The (001) surface of Pb2CdTe3 (Immm) (6.6 Å film) was studied in r2SCAN+rVV10, where its work function equals 4.34 eV.
LaY3S6 (P2_1/m, monoclinic) was studied in PBEsol, where its calculated band gap equals 0.88 eV.
the Cu2SnBi(10-10) surface (P-3m1, trigonal) (d_slab = 11.0 Å) was studied in PBEsol, where its density of states within about 0.2 eV of the Fermi level equals 0.335 states/eV per atom.
Within HSE06, the ordered Mg0.5Zn0.5Te(100) surface (Pna2_1, orthorhombic) (d_slab = 11.4 Å) is found to have an ionization potential of 6.05 eV.
Within r²SCAN, a molybdenum dopant on a tungsten site in MgWRh6 (P4/mmm, tetragonal) (on 1 of 4 sublattice sites) is found to have a density of states within about 0.4 eV of the Fermi level of 0.795 states/eV per atom.
Within vdW-DF-cx, a (101) slab of BaMg (roughly 12 Å in thickness, outermost Ba sites occupied by La) is found to have a density of states within about 0.2 eV of the Fermi level of 1.216 states/eV per atom.
Within LC-ωPBE, a hafnium dopant on a copper site in copper molybdate-III (P-1, triclinic) (on 1 of 4 sublattice sites) (remark: not the ground state; doubtful) is found to have a calculated widest gap near the Fermi level of 4.508 eV.
Au5Ga2Ge2 (C2/m) was studied in r²SCAN, where its density of states within about 0.4 eV of the Fermi level equals 0.341 states/eV per atom.
Ag3Zn6GaB2O12 (I222, orthorhombic) was studied in r²SCAN, where its density equals 6.206 g/cm³, its mean distance to the nearest neighbour equals 1.792 Å, its lattice constant a equals 4.790 Å, its lattice constant b equals 7.824 Å, its lattice constant c equals 14.27 Å and its mean distance from B to its 4 nearest neighbours equals 1.493 Å.
Fe5Co (P-3m1, trigonal) was studied in PBEsol, where its magnetic moment equals 2.25 μB/atom.
Within PBEsol, a neutral Ag-on-Pd antisite (site 4 of 4) in Pt2Pd9Ag (P4/mmm) (24-atom cell) is found to have a density of states within about 0.4 eV of the Fermi level of 1.417 states/eV per atom.
A nickel dopant on a chromium site (site 1 of 2) in CaCr2HfO6 (R3, rhombohedral) (on 1 of 8 sublattice sites) was studied in r2SCAN+rVV10, where its net spin moment of the cell equals 0.003 μB and its largest spin moment on one atom equals 2.491 μB.
Within PBEsol, MgZnTi2O6 (R3, rhombohedral) is found to have an elastic Debye temperature of 623.4 K.
A neutral Si vacancy (site 3 of 7) in PdNi7GeSi7 (Pm) (32-atom cell, from the pure elements) was studied in r²SCAN, where its formation energy equals 1.72 eV.
Within HSE06, the Au7Ag6(10-11) surface (R-3m, rhombohedral) (d_slab = 13.9 Å) is found to have a calculated band gap of 0.00 eV.
Within PET-MAD-S 1.6 (machine-learned potential), Ge10SnSi3C2 (Cm) is found to have a shear modulus (Hill average) of 52.25 GPa, a Young's modulus (Hill average) of 130.2 GPa, a highest zone-centre vibration of the computed cell of 599.7 cm⁻¹, an energy of mixing from Ge5Si2C and Ge5Sn2C in the Cmm2 structure of 16.96 meV/atom, a Poisson's ratio (Hill average) of 0.245 and a Vickers hardness (empirical estimate) of 7.890 GPa.
Within HSE06, a neutral Cr-on-La antisite in LaCrF6 (Fm-3m) (32-atom cell) is found to have a mean outward shift of the defect site's first shell of neighbours of -0.270 Å and a largest shift of a host atom of 0.270 Å.
Within HSE06, Sc2HfZr3Al6 (Imm2, orthorhombic) (remark: doubtful: it includes the strain energy of another functional's geometry) is found to have an energy of mixing from ScZr2Al3 and ScHf2Al3 in the Imma structure of 3.215 meV/atom.
YScAl4N6 (Pm) was studied in PET-MAD-S 1.6 (machine-learned potential), where its formation energy equals -1.47 eV/atom.
PdGa5 (I4/mcm, tetragonal) was studied in r²SCAN (remark: doubtful), where its density of states within about 0.4 eV of the Fermi level equals 0.217 states/eV per atom.
Within PBEsol+D3(BJ), a neutral magnesium vacancy in RbKMgH4 (I4mm, tetragonal) (63-atom simulation cell) is found to have a calculated widest gap near the Fermi level of 3.086 eV and a calculated gap between filled and empty levels of 0.000 eV.
A neutral sulfur vacancy (site 1 of 7) in NbW3S7Te (P3m1, trigonal) (36 atoms per supercell, pure elements as reference) was studied in MACE-MPA-0 (machine-learned potential) (remark: doubtful: it includes the strain energy of another functional's geometry), where its formation energy equals 2.96 eV.
Within PBEsol, Ru2IrO6 (P-3m1) is found to have a formation energy of -0.78 eV/atom.
Within PBEsol, a phosphorus dopant on an arsenic site in Pt5ZnAs (P4/mmm, tetragonal) (on 1 of 4 sublattice sites) is found to have a substitution energy of -0.80 eV.
Within PET-OMat-S (machine-learned potential), Mg2Pd5PtB (I4mm) is found to have a volume of 14.9 Å³/atom.
A neutral thallium antisite on the tellurium site in Tl5Te2Br (I4/mcm, tetragonal) (32 atoms per supercell, pure elements as reference) was studied in TM (remark: doubtful: it includes the strain energy of another functional's geometry), where its formation energy equals 2.28 eV.
the V2MoO6(001) surface (P4_2/mnm, tetragonal) (d_slab = 8.2 Å) was studied in HSE06, where its calculated band gap equals 0.00 eV.
Within vdW-DF-cx, a neutral zinc antisite on the gold site (8-fold site) in SrAu4Zn6 (P-6m2, hexagonal) (33-atom simulation cell) is found to have a density of states within about 0.4 eV of the Fermi level of 0.364 states/eV per atom.
An iridium dopant on a cobalt site in cobalt(III) chloride (C2/m, monoclinic) (on 1 of 8 sublattice sites) was studied in r²SCAN (remark: doubtful: it includes the strain energy of another functional's geometry), where its substitution energy equals 0.64 eV.
Within vdW-DF-cx, the NbCoCuIn(110) surface (F-43m, cubic) (d_slab = 10.8 Å) is found to have a work function of 4.57 eV.
A neutral sulfur antisite on the titanium site (next to 6 S) in Ti2Pt3S5Se5 (P3m1, trigonal) (45 atoms per supercell, pure elements as reference) was studied in r2SCAN+D3(BJ), where its formation energy equals 5.67 eV.
Within PBEsol, Mg2Co2Si (P4/mbm, tetragonal) is found to have a density of states within about 0.4 eV of the Fermi level of 0.592 states/eV per atom.